Simulation summary

Cd2SeTe [Cm] | bond-order (force field) | average volume per atom 31 A^3/atom